First-principles data

When Cs3KNp2Te6 (C2/m) is calculated with r2SCAN+rVV10, the electron DOS mass mde is 11 mₑ, the CB effective density of states at 300 K is 9.1e+20 per cm³, the spacing of the two lowest conduction bands in the spin channel of the CBM is 0.00 eV, the hole effective mass mp* is 3.3 mₑ, the hole DOS effective mass is 2.4 mₑ and the NV (300 K) is 9.3e+19 per cm³.
When Ba2Pt (P-3m1) is calculated with r2SCAN+rVV10, the average Bader volume of Ba is 45.5 Å3 and the average Bader volume of Pt is 42.9 Å3.
When CrFeAl2 (Fm-3m) is calculated with DFT-r2SCAN (remark: metallic, and in good metals electrons carry most of the heat), the ratio of bulk to shear moduli (K/G) is 1.32, the longitudinal speed of sound is 6.99 km s⁻¹, the shear-wave speed cs is 4.29 km s⁻¹, the Debye sound velocity vD is 4.73 km s⁻¹, the Debye temp. is 601 K and the theoretical minimum κL is 1.6 W/m·K.
We ran DFT-r2SCAN on Ti6GaC3 (P21/m) and found that its bulk resistivity times mean free path along the axis where the product is largest is 50.3 ×10⁻¹⁶ Ω m² and its spin polarisation of the current is 15 %.
We ran r2SCAN shifted to the HSE06 gap on CaMoN3 (C2/m) and found that its theoretical absorption onset energy minus bandgap is 0.01 eV, its optical absorption edge at 10 μm⁻¹ (direct transitions only) is 1.85 eV, its direct absorption coefficient at 589 nm is 19 per μm and its limiting efficiency of a 0.5-micrometre-thick solar cell based on the direct absorption spectrum is 27.4 %.
We ran DFT-r2SCAN on HfZrAs2Se2 (Imm2) and found that its total solar absorptance of an opaque surface is 55 %, its visible light transmission (VLT) through a 10 nm film is 33 %, its hyperbolic bandwidth is 0.47 eV and its average interband ε₂ between 800 and 2500 nm is 13.
We ran r2SCAN+U+rVV10 on Co5MnO12 (C2/m) and found that its stiffness coefficient c11 is 361 GPa, its stiffness coefficient c12 is 106 GPa, its stiffness coefficient c13 is 22.6 GPa, its stiffness coefficient c22 is 315 GPa, its stiffness coefficient c23 is 19.3 GPa and its stiffness coefficient c33 is 49.0 GPa.
When CsBr4 (P21/c) is calculated with r2SCAN+rVV10, the E_hull is 0.0 meV atom⁻¹, the cohesive energy (E_coh) is 2.24 eV per atom and the theoretical density is 4.17 g/cm^3.
When calcite-type CrBO3 is calculated with r2SCAN+U shifted to the HSE06 gap, the optical absorption edge at 1 μm⁻¹ (direct transitions only) is 4.47 eV, the theoretical absorption onset energy minus bandgap is 0.23 eV, the optical absorption edge at 10 μm⁻¹ (direct transitions only) is 5.07 eV, the direct absorption coefficient at 589 nm is 0.00 per μm and the limiting efficiency of a 0.5-micrometre-thick solar cell based on the direct absorption spectrum is 0.0 %.
When Y4SnCSb (Cmcm) is calculated with DFT-r2SCAN, the interband imaginary permittivity ε″ at 0.5 eV is 24, the interband imaginary permittivity ε″ at 0.75 eV is 23, the interband imaginary permittivity ε″ at 1 eV is 15, the interband imaginary permittivity ε″ at 1.25 eV is 11, the interband imaginary permittivity ε″ at 1.5 eV is 9.3 and the interband imaginary permittivity ε″ at 2 eV is 12.
We ran DFT-r2SCAN on CaIr2SiAs (P4/nmm) and found that its plasma frequency is 4.07 eV, its RMS Fermi velocity is 4.90 ×10⁵ m/s, its ρ·λ is 16.1 ×10⁻¹⁶ Ω m², its minimum plasma energy ħω_p is 2.56 eV, its ħω_p (max) is 4.65 eV and its ρ0λ along the best axis is 12.7 ×10⁻¹⁶ Ω m².
When Ti6CuGa2 (P-62m) is calculated with DFT-r2SCAN, the bulk resistivity times mean free path along the axis where the product is largest is 53.8 ×10⁻¹⁶ Ω m².